Simulation summary

compound & space group & functional & interband ε$_{2}$ at 3 eV & interband ε$_{2}$ at 5 eV \\
\hline
CaAg$_{2}$ & Imma & r2SCAN meta-GGA & 3.1 & 3.9 \\